Calculations on C5H5N2NaO4 in P-1 with r2SCAN+rVV10 yield an energy above the ground-state hull of 417 meV/atom, a cohesive energy of the solid of 4.69 eV atom⁻¹ and a crystallographic density Dx of 1.72 g cm⁻³.
With r²SCAN, we obtain for CuLa2SbS6 in P21/c an EFG Vzz (La) of -5.75 ×10²¹ V/m², an asymmetry parameter of the electric field gradient at La of 0.47, a La NQCC (absolute value) of 28.6 MHz, a highest La NQR frequency of 6.00 MHz, an EFG Vzz (Cu) of 1.81 ×10²¹ V/m² and an asymmetry parameter of the electric field gradient at Cu of 0.62.
Calculations on ScPd5B in P4/mmm with r²SCAN yield a CIELAB lightness of 76, a CIELAB a* of -2, a yellowness (b*) of -7 and a C* value in CIELAB color space of 7.
With r2SCAN+rVV10, we obtain for TcRbBr5 in C2/c a magnetization M of 0.00 Bohr magnetons per atom.
Calculations on Rb2Na(O2)4 in C2/m with r²SCAN yield an Im ε_inter at ħω = 3 eV of 0.00 and an Im ε_inter at ħω = 5 eV of 0.03.
With r²SCAN, we obtain for CuCo4Hf in F-43m a spectral reflectance R(λ) at 450 nm of 51 %, a spectral reflectance R(λ) at 550 nm of 58 %, a spectral reflectance R(λ) at 633 nm of 62 % and a spectral reflectance R(λ) at 650 nm of 64 %.
Calculations on OsRuTiGe in F-43m with r²SCAN yield a DOS at EF with SOC of 0.004 per eV per atom.
Calculations on MgPd5Au6 in Immm with r²SCAN yield an optical absorption per unit volume of a small spherical particle in water between 400 and 700 nm of 20 μm²/μm³ and an optical absorption per unit volume of a small spherical particle in water between 700 and 1350 nm of 5.6 μm²/μm³.
With r2SCAN+U+rVV10, we obtain for MnBiCsCl6 in P312 a μ0M of 0.19 T.
Calculations on Al4TiZr in F-43m with r²SCAN yield a shortest Al–Al bond length of 2.61 Å, a NN Ti–Al separation of 3.06 Å and a NN Zr–Al separation of 3.06 Å.
With r2SCAN+rVV10, we obtain for C7H3N4I in P21 a conduction-band effective mass of 8.30 m_0.
With r²SCAN, we obtain for Pd2Ni2Ti2ZrAs4 in Pm a Drude plasma frequency of 0.92 eV, an RMS Fermi velocity of 1.98 ×10⁵ m/s, a ρ·λ of 125 ×10⁻¹⁶ Ω m², a minimum plasma frequency of 0.68 eV, a max. plasma freq. of 1.11 eV and a ρλ along the most favorable axis of 90.6 ×10⁻¹⁶ Ω m².
Calculations on Ba6Sr2RhPt in Fm-3m with r²SCAN yield an Im ε_inter at ħω = 0.5 eV of 36, an Im ε_inter at ħω = 0.75 eV of 25, an Im ε_inter at ħω = 1 eV of 20, an Im ε_inter at ħω = 1.25 eV of 19, an Im ε_inter at ħω = 1.5 eV of 13 and an Im ε_inter at ħω = 2 eV of 12.
Calculations on Au5Ag6 in C2/m with r²SCAN yield a spectral reflectance R(λ) at 450 nm of 49 %, a spectral reflectance R(λ) at 550 nm of 75 %, a spectral reflectance R(λ) at 633 nm of 84 % and a spectral reflectance R(λ) at 650 nm of 85 %.
Calculations on Rb3CaCu2F9 in C2 with r2SCAN+U yield an EFG Vzz (Ca) of -0.42 ×10²¹ V/m², an asymmetry parameter of the electric field gradient at Ca of 0.88, a Ca NQCC (absolute value) of 0.410 MHz, a highest Ca NQR frequency of 0.081 MHz, an EFG Vzz (Cu) of -24.0 ×10²¹ V/m² and an asymmetry parameter of the electric field gradient at Cu of 0.58.
With r²SCAN, we obtain for BaAlP2O8 in P-3m1 a mean atomic volume of 13.5 Å3/atom.
With r²SCAN, we obtain for Ga12CrY4 in Im-3m a gallium 4p occupation number per atom of 2.0 and an EF-referenced center of mass of the occupied Ga 4p partial DOS of -3.26 eV.
With r²SCAN, we obtain for LaNiAs in P63/mmc a real permittivity ε′ at 633 nm of 6.8 and an ε2 at 633 nm of 18.
Calculations on PuCs2Br4Cl2 in C2/m with r2SCAN+U yield a cesium 5p occupation number per atom of 6.0, an occupied Cs 5p band center relative to the valence band maximum of -6.47 eV, a plutonium 6d occupation number per atom of 2.3, a plutonium 5f occupation number per atom of 4.9, an occupied Pu 5f band center relative to the valence band maximum of -1.63 eV and a bromine 4p occupation number per atom of 5.4.
Calculations on L12 Al3Ti with r²SCAN yield a Fermi-level density of states of 0.55 per eV per atom.
Calculations on Au4Ag2Sr3 in C2/m with r²SCAN yield a spectral reflectance R(λ) at 450 nm of 51 %, a spectral reflectance R(λ) at 550 nm of 56 %, a spectral reflectance R(λ) at 633 nm of 50 % and a spectral reflectance R(λ) at 650 nm of 49 %.
Calculations on In2ZnAg2S5 in Cm with HSE06 yield a theoretical energy gap of 1.24 eV.
With r²SCAN, we obtain for Pt3IrRh12 in P4/mmm an Im ε_inter at ħω = 0.5 eV of 120, an Im ε_inter at ħω = 0.75 eV of 72, an Im ε_inter at ħω = 1 eV of 58, an Im ε_inter at ħω = 1.25 eV of 50, an Im ε_inter at ħω = 1.5 eV of 44 and an Im ε_inter at ħω = 2 eV of 29.
Calculations on ZrAs2 in P4/nmm with r²SCAN yield a mean atoms-in-molecules (AIM) basin volume for Zr of 13.7 Å^3 and a mean atoms-in-molecules (AIM) basin volume for As of 22.0 Å^3.
With r²SCAN, we obtain for RhFeSe4 in P21/c an EFG Vzz (Fe) of -4.53 ×10²¹ V/m², an asymmetry parameter of the electric field gradient at Fe of 0.63, an EFG Vzz (Rh) of -3.65 ×10²¹ V/m² and an asymmetry parameter of the electric field gradient at Rh of 0.79.
With r2SCAN+rVV10, we obtain for C10H7FN2O2 in P21 an electron effective mass along a of 3.2 m_0 and an electron effective mass me* along the b direction of 5.2 m_0.
Calculations on MoHf2B2 in Immm with r²SCAN yield an optical absorption per unit volume of a small spherical particle in water between 400 and 700 nm of 14 μm²/μm³ and an optical absorption per unit volume of a small spherical particle in water between 700 and 1350 nm of 5.2 μm²/μm³.
With r²SCAN, we obtain for ScRbS2 in R-3m a single-crystal elastic constant C11 of 98.7 GPa, a single-crystal elastic constant C12 of 28.3 GPa, a single-crystal elastic constant C13 of 28.1 GPa, a single-crystal elastic constant C33 of 104 GPa, a single-crystal elastic constant C44 of 32.1 GPa and a single-crystal elastic constant C14 of 10.8 GPa.
Calculations on C14H20N6O8S2Zn in P-1 with r2SCAN+rVV10 yield a mean net atomic charge of Zn from Bader analysis of 1.41 e, a mean net atomic charge of C from Bader analysis of 0.43 e, a mean net atomic charge of O from Bader analysis of -1.23 e, a mean net atomic charge of N from Bader analysis of -0.97 e, a mean net atomic charge of H from Bader analysis of 0.41 e and a mean net atomic charge of S from Bader analysis of -0.02 e.
With r²SCAN, we obtain for Nb4W3 in Cm a real permittivity ε′ at 633 nm of -3.2 and an ε2 at 633 nm of 24.
Calculations on Ti3CuLa2Ca2O12 in P4/mmm with HSE06 yield a theoretical smallest direct gap of 2.94 eV.
Calculations on PdHfSi in Pnma with r²SCAN (remark: metallic, and in good metals electrons carry most of the heat) yield a K/μ of 1.79, a longitudinal speed of sound of 5.41 km s⁻¹, a vt of 3.06 km s⁻¹, a Debye-averaged speed of sound of 3.40 km s⁻¹, a θ_Debye of 402 K and a minimum lattice thermal conductivity of 1.0 W m⁻¹ K⁻¹.